At the r²SCAN+rVV10 level, NH<sub>2</sub> on the clean SrO-terminated tetragonal SrTiO<sub>3</sub>(001) surface (non-dissociative adsorption, θ = 0.83 nm⁻²) (remark: the real surface's reconstruction is left out) shows a shortest bond from adsorbate N to surface Sr of 2.61 Å and a largest change in N-H bond length on adsorption of -0.008 Å.